TASK run on a Ga dangling bond (backed by two As and one O) with Si in place of the Ga near the interface of Al2O3 on cation-terminated In0.5Ga0.5As(001), 0.3 Å into the In0.5Ga0.5As from interface 2, the lower cation-terminated (001) face of In0.5Ga0.5As against Al2O3 (remark: one site in one model; one charge is only metastable; the same calculation in HSE06 missed its lab check) finished: defect transition level (0/-1) above EV of In0.5Ga0.5As = 1.39 eV, defect transition level (-1/-2) above EV of In0.5Ga0.5As = 1.58 eV